First-principles data

Ge₅PbSi₄ [I4̄m2, no. 119]; DFT (PBE); a-axis length 4.051 Å; c lattice constant 29.10 Å
CNZr₂ [Pmmm, no. 47], neutral Zr vacancy (next to 2 C and 4 N), in-plane biaxial strain of +3%, (100) orientation (pseudocubic {110}), 32-atom simulation cell; DFT (PBE); DOS within ~0.4 eV of E_F 0.207 states/eV per atom
Ge₄LaSr(112̄0) [P6/mmm, no. 191], slab thickness = 6.6 Å; DFT-LDA; mean distance to the closest neighbouring atom 2.753 Å; slab thickness d between the centres of the outermost atoms 4.439 Å; shortest nearest-neighbor distance 2.503 Å
c-elemental silicon, neutral F interstitial, simulation box of 32 atoms; DFT (PBE); calculated widest band gap in the vicinity of the Fermi level 0.407 eV; calculated electronic gap between occupied and empty levels 0.000 eV [measured: undoped Si (diamond structure, Fd-3m): band gap 1.1 eV (0 K)]